hydroxylated monoclinic HfO2(-111), with 2.3 terminal OH, 2.3 bridging OH and 2.3 H2O per nm², N atom (in C6H18N3Sn; bonded to 2 C and Sn) of the adsorbed product of the step O-H* + Sn(NMe2)4 → O-Sn(NMe2)3* + HNMe2, coverage 0.76 per nm² / r2SCAN on r2SCAN+rVV10 geometries (remark: the product may have lower forms) / atoms-in-molecules (AIM) charge on N in the ground state: -1.27 e / Bader charge of N with the core hole (hole charge included): -1.19 e / gain in QTAIM electron population of the adsorbate due to the core hole (exaggerates the charge transfer): 0.18